mBJ gives MoCl<sub>6</sub> (P-31m, trigonal) (at 2 GPa) a hole effective mass m<sub>h</sub>* harmonically averaged over directions of 2.042 m0.

vdW-DF2 predicts that Pd<sub>3</sub>O<sub>8</sub> (R-3, rhombohedral) has a computed E<sub>g</sub> of 0.0 eV.